Computed values

[DFT-r2SCAN] AlPd [P213], O at a vacancy of Pd near Pd on Al's site (remark: not checked against measurements): formation energy relative to that of interstitial O next to a vacancy of Al = -0.42 eV